Computed values

Si(100)-2×1 with the dangling bond of every dimer atom saturated by one H, etch step (*Si)2(*SiH)CF + HF(g) → (*Si)(*SiH)CHF + *SiF (HF breaking the C-Si back bond; C in place of the reacting Si atom), periodic slab with a lateral area of 1.18 nm²; HSE06-D3(BJ)//r2SCAN+rVV10 with a ωB97M-V cluster correction (remark: r2SCAN+rVV10 missed its lab check on barriers); activation energy Ea with respect to the adsorbed reactant state: 1.90 eV; ΔE‡ measured from the separated reactants: 1.54 eV; backward activation energy Ea,b: 2.46 eV
α-cristobalite SiO₂(101) surface with a single-silanol density of 4.9 nm⁻², reaction O-Hf(MeCp)2(OMe)* + O3 → O-Hf(MeCp)(OMe)(MeCpO3)* (oxidant's insertion; following O-H* + Hf(MeCp)2Me(OMe) → O-Hf(MeCp)2(OMe)* + CH4; the grafted Hf is bonded to one O of the surface), 1.63 nm² slab cell; rev-vdW-DF2//r2SCAN+rVV10 (remark: not checked against measurements; one determinant describes ozone poorly); Ea (relative to an intermediate): 0.11 eV; apparent barrier referenced to separated reactants: -0.61 eV; ΔE‡_rev: 0.27 eV; overall kinetic barrier (largest cumulative energy climb between any state and a later one): 0.11 eV